Task: estimate the TASK result for AgCu₂Ru (P3m1, #156).
Answer: density of states within about 0.2 eV of the Fermi level 0.714 states/eV per atom and mean Fermi velocity 4.788 10⁵ m/s

Q: What does PBEsol+SOC give for RhIr₃ (Pm-3m, #221)?
A: The density of states within about 0.2 eV of the Fermi level is 1.026 states/eV per atom.

Task: estimate the r²SCAN result for Rh3Zn (P4/mmm).
Answer: density of states within about 0.2 eV of the Fermi level 1.066 states/eV per atom, Drude plasma energy (mean over directions) 5.837 eV, Drude plasma energy (in the basal plane) 6.324 eV, Drude plasma energy (along c) 4.713 eV, resistivity times mean free path, ρλ (mean over directions) 7.086 10⁻¹⁶ Ω m² and resistivity times mean free path, ρλ (in the basal plane) 6.232 10⁻¹⁶ Ω m²

Task: estimate the HISS result for PtMo₅ (Cmmm, #65).
Answer: density of states within about 0.2 eV of the Fermi level 0.648 states/eV per atom

Task: estimate the r²SCAN-L result for NbZn (P21/m) (on the lattice of MoZn).
Answer: density of states within about 0.2 eV of the Fermi level 0.618 states/eV per atom

Task: estimate the HSE06 result for InLaAlSr (P4mm, #99).
Answer: density of states within about 0.2 eV of the Fermi level 0.457 states/eV per atom, shear modulus (Hill average) 23.01 GPa, Young's modulus (Hill average) 57.57 GPa, elastic constant C11 54.63 GPa, elastic constant C12 26.85 GPa and elastic constant C13 33.53 GPa

Task: estimate the r²SCAN+D3(BJ) result for WTiS₂Se₂ (P-3m1, #164) (P = 6 GPa).
Answer: density of states within about 0.2 eV of the Fermi level 0.312 states/eV per atom

Q: What does MS-B86bl give for AlZr6Sn (P-6m2)?
A: The density of states within about 0.2 eV of the Fermi level is 0.648 states/eV per atom.